Simulation summary

1. HfReS₂Se₂, 2D sheet, cell parameters taken from MoReS₂Se₂: WC calculated band gap 0.00 eV
2. Bi4P2Te5Se in P3m1, -1% biaxial strain in the (10-10) plane: optB88-vdW calculated band gap 0.00 eV
3. In4PAsSb2 in P3m1, -0.75% biaxial strain in the (0001) plane: PBEsol calculated band gap 0.00 eV
4. Cd3SeTe2 in I-4m2, +1.6% biaxial strain in the (001) plane: PBE0@PBE (remark: doubtful: the k-mesh, or the interpolation on it, may be too coarse) calculated band gap 1.89 eV